DFT results

DFT (r2SCAN) gives ordered Ga$_{0.25}$Al$_{0.75}$P$_{0.5}$Sb$_{0.5}$ in Amm2 ([001] axis strained uniaxially by -3%) a direction-averaged hole mass m$_h$ (harmonic mean) of 0.243 m0, a ΔE vs. the undeformed cell of 5.180 meV per atom and a σ$_{uniaxial}$ (tensile > 0) of -2.180 GPa.

DFT (PBEsol) gives Sc4Co in I4/m a formation energy from the elements of -0.1 eV/atom.

DFT (r2SCAN) predicts that Ta$_4$W$_5$ in C2/m has an average nearest-neighbor distance at the 8-coordinate Ta site of 2.813 angstrom.

vdW-DF2 gives SrCuMnGe2 in C2 (remark: not the ground state) an electronic DOS in a window of about ±0.4 eV centered on the Fermi energy of 0.583 states/eV per atom, a spin polarisation of the electronic states near the Fermi level of -7.07 % and a highest spin magnetic moment among all atomic sites of 2.562 Bohr magnetons.

DFT (r2SCAN) gives SrBaHf2O6 in P4/mmm a volume of 14 Å^3/atom.

rev-vdW-DF2 predicts that WSn$_2$S$_2$Se$_4$ in P3m1 (3 GPa) has an electronic DOS in a window of about ±0.2 eV centered on the Fermi energy of 0.207 states/eV per atom.

PET-MAD-S 1.6 (machine-learned potential) predicts that SrSiF$_6$ in R-3 (remark: doubtful: it relaxed to a cell whose proportions differ from the given one's by over 8%) has a volume of 14 Å^3/atom.

MACE-MPA-0 (machine-learned potential) gives VWTi2C4 in R-3m a formation energy from the elements of -0.6 eV/atom.

QSGW gives NaBaHgBi in F-43m (+1.5% biaxial strain in the (111) plane, other dimensions held) a calculated energy gap of 1.3 eV.

r2SCAN+D3(BJ) gives Bi$_2$Si$_3$Se$_9$ in P6$_3$/m an average electron effective mass of 0.68 m0.

PBEsol+DMFT gives V$_2$Sn$_3$S$_3$Se$_7$ in P3m1 a maximum long-time d-shell magnetic moment in the paramagnetic phase of 1.401 Bohr magnetons, a largest unscreened (instantaneous) d-shell local moment of 2.086 Bohr magnetons and a mass enhancement m*/m of 2.184.

WC gives CaNbVO$_6$ in Cm ([010]–[100] shear strain: +4.5%) a calculated E$_g$^dir of 2.552 eV.

MACE-MPA-0 (machine-learned potential) gives Cs2BaO2 in P-1 a formation energy from the elements of -1.6 eV/atom.

DFT (r2SCAN) gives Sr2GeO4 in Fddd (-0.8% uniaxial strain along [100]) an a of 6.534 angstrom, a unit cell dimension b of 10.51 angstrom, a lattice constant c of 13.10 angstrom, a D$_{calc}$ of 4.606 g/cm³, a nearest-neighbor distance averaged over all atoms of 1.973 angstrom and a d$_{min}$(O–first shell) of 1.770 angstrom.

HISS predicts that C$_6$H$_8$N$_2$Se$_2$ in P2$_1$/c (remark: doubtful: the k-mesh, or the interpolation on it, may be too coarse) has an average electron effective mass of 0.46 m0.

DFT (r2SCAN) predicts that ordered Mg$_{0.25}$Hg$_{0.75}$S in R3m (+1.5% (11-20) biaxial strain) has an a of 4.184 angstrom, a lattice constant c of 41.14 angstrom, a D$_{calc}$ of 6.118 g/cm³, a nearest-neighbor distance averaged over all atoms of 2.533 angstrom, a d$_{min}$(S–first shell) of 2.465 angstrom and a distance from sulfur to the furthest atom in its first coordination sphere of 2.586 angstrom.

HSE12s predicts that CrTi2SiC4 in P3m1 has a highest spin magnetic moment among all atomic sites of 2.492 Bohr magnetons.

hybrid DFT (HSE06) gives Y$_3$Pt$_2$AuIn$_3$ in P-62m a volume of 22 Å^3/atom.

hybrid DFT (HSE06) predicts that NbMnGa in I4mm (remark: doubtful) has a magnetic moment of 0.7 μ_B/atom.

hybrid DFT (HSE06) predicts that ZrGeO4 in P4/nbm (-1% biaxial strain in the (001) plane) has a calculated E$_g$^dir of 5.503 eV, a ΔE vs. the undeformed cell of 3.027 meV per atom and an average in-plane stress (tensile positive) of -4.806 GPa.

rVV10 gives GaNbCN in P-6m2 (in the ScNbCN lattice) an electronic DOS in a window of about ±0.2 eV centered on the Fermi energy of 0.582 states/eV per atom.

PBEsol+DMFT gives A15 Nb3Si in Pm-3n (+2.4% biaxial strain in the (111) plane) a maximum long-time d-shell magnetic moment in the paramagnetic phase of 0.153 Bohr magnetons, a largest unscreened (instantaneous) d-shell local moment of 1.730 Bohr magnetons and a mass enhancement m*/m of 1.114.

hybrid DFT (HSE06) predicts that CeCs$_2$I$_6$ in P$\bar{3}$m1 has a calculated E$_g$^dir of 2.015 eV, a C$_{11}$ of 15.93 GPa, a C$_{12}$ of 5.78 GPa, a C$_{13}$ of 0.48 GPa, a C$_{33}$ of 4.79 GPa and a C$_{44}$ of 0.03 GPa.

DFT (PBEsol) gives Pb2Zn2Se3Te in P3m1 a volume of 30 Å^3/atom.

rSCAN gives SrPd$_2$CdAl in I-4m2 an electronic DOS in a window of about ±0.2 eV centered on the Fermi energy of 0.426 states/eV per atom.

DFT-LDA predicts that SeTe in C2/m (remark: doubtful) has an average Fermi velocity of 7.090 10⁵ m/s.

DFT-LDA gives C$_{20}$H$_8$I$_2$Mn$_2$O$_8$S$_2$ in P-1 an average electron effective mass of 2.26 m0.

DFT (r2SCAN) predicts that CoRuP$_2$ in P2$_1$/m ([010] axis strained uniaxially by +1%) has an electronic DOS in a window of about ±0.2 eV centered on the Fermi energy of 0.277 states/eV per atom, a ΔE vs. the undeformed cell of 0.854 meV per atom and a σ$_{uniaxial}$ (tensile > 0) of 2.395 GPa.

r2SCAN+rVV10 predicts that HfV2N in Cmmm has a calculated energy gap of 0.0 eV.

hybrid DFT (HSE06) gives ordered InGaSn$_{0.5}$Ge$_{0.5}$Te$_3$ in Amm2 an electronic DOS in a window of about ±0.4 eV centered on the Fermi energy of 0.335 states/eV per atom.

DFT (r2SCAN) predicts that Mn$_2$Hf$_2$CSi$_2$ in I4/mmm has a calculated energy gap of 0.0 eV.

hybrid DFT (HSE06) predicts that FeS in P-6m2 (in the TiS lattice) has an electronic DOS in a window of about ±0.2 eV centered on the Fermi energy of 0.100 states/eV per atom, a spin polarisation of the electronic states near the Fermi level of -64.87 % and a highest spin magnetic moment among all atomic sites of 3.633 Bohr magnetons. When unstrained FeS (hexagonal) is measured, the ordered moment is 4 μB (for Fe, neutron diffraction).